Computed values

rev-vdW-DF2 predicts that the band of the antisymmetric Hf-Cl stretch of Cl bonded to Hf (one mode per cell) at the reacting site before the step O-H* + O-HfCl3* → (O)2HfCl2* + HCl (earlier: HfCl4 binds at O-H and loses Cl as HCl) on amorphous SiO2 surface with 4.1 OH groups per nm² (slab model with a cell area of 1.5 nm²) (remark: not checked against measurements; one small patch, and a learned potential made the glass; less sure, as it couples to atoms that were held) has an IR band intensity per simulation cell (electric field along the surface normal) of 2.3 km/mol.
rev-vdW-DF2 predicts that the band of the skeletal bend at N bonded to two C and Hf (mixed with the skeletal bend at Hf bonded to three N and Si; Hf-N stretch of N bonded to two C and Hf; the lower in wavenumber of 2 such; one mode per cell) at the reacting site after the step Si-H* + Hf(NEtMe)4 → Si-Hf(NEtMe)3* + HNEtMe on H-passivated Si(100)-2×1 surface made up of H–Si–Si–H dimers (slab model with a cell area of 1.2 nm²) (remark: not checked against measurements; the product may have lower forms) has an IR band intensity per simulation cell (electric field along the surface normal) of 1.5 km/mol.
rev-vdW-DF2 predicts that the band of the wag of NH2 bonded to Si (mixed with the motion of the slab's own bonds; Si-N stretch of NH2 bonded to Si; 6 modes per cell) on β-Si3N4(10-10) with 4.5 NH2/nm² and 4.5 NH/nm² (slab model with a cell area of 1.3 nm²) (remark: not checked against measurements; less sure, as it couples to atoms that were held) has an IR band intensity per simulation cell (electric field along the surface normal) of 180 km/mol.